First-principles data

We ran RPBE//rev-vdW-DF2 on the elementary step SiH4* → SiH3* + H* on Si-covered Ir(111) with 7.8 preadsorbed Si atoms per nm² (1.03 nm² surface supercell) (remark: the reactant is unbound in this method, so this means little) and found that its reaction barrier measured from the adsorbed reactant is 0.39 eV.

When the reaction Al(N(CH3)2)(C2H5)* → Al(N(CH3)2)* + C2H5* on Al-terminated γ-TiAl(110) is calculated with optB88-vdW//rev-vdW-DF2 (remark: the same calculation in rev-vdW-DF2 missed its lab check), the reaction barrier measured from the adsorbed reactant is 0.85 eV.

We ran optB88-vdW//rev-vdW-DF2 on the reaction CHCHCCHCH* → CHCHCCHC* + H* on Ni(111) (remark: the same calculation in rev-vdW-DF2 missed its lab check) and found that its reaction barrier measured from the adsorbed reactant is 0.77 eV.

When I loss from SiI3N(C(CH3)(NCH3))(CH3)* to give SiI2N(C(CH3)(NCH3))(CH3)* + I* on the Ru/Si-terminated (110) facet of RuSi (CsCl prototype) is calculated with optB88-vdW//rev-vdW-DF2 (remark: the same calculation in rev-vdW-DF2 missed its lab check; a lower, chelated state may have been missed), the reaction barrier measured from the adsorbed reactant is 0.10 eV.